Computed values

compound; case; method; V/N [A^3/atom]
M-fergusonite lutetium niobate; under biaxial strain of -1% in the (001) plane; PBEsol; 12